| Compound | Space group | Case | Theory | Remark | Result | experimental value |
|---|---|---|---|---|---|---|
| Sc2GaAlN4 | I-4, No. 82 | neutral N_i defect, 32 atoms per supercell | HISS | doubtful | computed largest energy gap near the Fermi level 2.297 eV | - |
| Sn4Ge2S3Te3 | Pm | - | r²SCAN | - | a-axis lattice constant 7.217 Å; unit-cell parameter b 4.183 Å; lattice parameter c 11.12 Å | - |
| Ca2HfZrSb4 | P2/m, No. 10 | neutral Hf_Zr defect, 32 atoms per supercell | SCAN+rVV10 | - | D(E) averaged from about 0.4 eV below to about 0.4 eV above EF 0.228 states/eV per atom | - |
| AuAgIn(110) surface | I4mm, No. 107 | 15.2 Å thick film | r²SCAN+SOC | doubtful: it includes the strain energy of another functional's geometry | surface energy σ 0.5 J/m² | - |
| yttrium orthoaluminate perovskite | - | Pb_Y defect, 1 out of 8 | r²SCAN | - | substitution energy E_sub 8.1 eV | - |
| GaAl3N3Sb | - | neutral V_Sb defect in a sheet, relative to the pure elements, supercell of 32 atoms | r²SCAN+D4 | doubtful: it includes the strain energy of another functional's geometry | formation energy E_f 0.2 eV | - |
| In2Ga2S3Se | Cm, No. 8 | two-dimensional (2D) nanosheet, 1 monolayer | DFT-LDA | doubtful | ionization potential 6.4 eV | - |
| SnGe5 | Cmc21 | (100) surface, 12.3 Å film, hydrogen-capped | r²SCAN | - | ionization potential 4.5 eV | - |
| bismuth phosphate (BiPO4) | Cmcm, No. 63 | - | GGA-PBEsol | - | E_form -2.0 eV/atom | BiPO4 (monoclinic, P21/c): formation enthalpy -1173 kJ/mol, or -2.026 eV/atom |
| AgIn8(101) surface | I4/mmm, No. 139 | 8.2 Å thick film | HSE | - | computed band-gap energy 0.0 eV | - |
| RhAuGa3 | C2/m, No. 12 | - | PET-MAD-S 1.6 (machine-learned potential) | doubtful | E_form -0.3 eV/atom | - |
| CsH4AlO2F4 | C2/c, No. 15 | neutral H_i defect, 24 atoms per supercell | r²SCAN | - | net μ_spin per cell 1 μB; largest local spin magnetic moment μ_spin 0.734 μB | - |